Computed values

Crystal & Space group & Theory & α at 589 nm (direct transitions only) [per μm] & Ideal solar cell efficiency η (thickness L = 0.5 μm, direct absorption) [%] \\
\hline
A-site-ordered perovskite LuCu$_3$Fe$_4$O$_{12}$ & - & r2SCAN+U shifted to the HSE06 gap & 4.0 & 21.7 \\
Rb2Po & Fm-3m & r2SCAN+rVV10 shifted to the HSE06 gap & 0.00 & 13.4 \\
Ba$_2$MnSnO$_6$ & Fm-3m, #225 & r2SCAN+U shifted to the HSE06 gap & 0.11 & 9.2 \\
TaRhGe & F-43m & r2SCAN shifted to the HSE06 gap & 0.00 & 12.5 \\
Cs$_2$AgRhBr$_6$ & Fm-3m, #225 & r2SCAN+rVV10 shifted to the HSE06 gap & 0.12 & 10.5 \\
NaEuAlH6 & F-43m & r2SCAN shifted to the HSE06 gap & 0.035 & 14.2 \\
half-Heusler LuNiBi & F-43m, #216 & r2SCAN shifted to the HSE06 gap & 41 & 1.2 \\
PtAsP & P2$_1$3, #198 & r2SCAN shifted to the HSE06 gap & 21 & 14.8 \\
ZnTa$_2$N$_4$ & Fd-3m, #227 & r2SCAN shifted to the HSE06 gap & 5.9 & 30.8 \\
PbCd$_6$O$_8$ & Fm-3m, #225 & r2SCAN shifted to the HSE06 gap & 0.19 & 7.2 \\
HfVRhAl & F-43m & r2SCAN shifted to the HSE06 gap & 9.6 & 26.6 \\
Rb2MnCl6 & Fm-3m & r2SCAN+U+rVV10 shifted to the HSE06 gap & 0.014 & 12.0 \\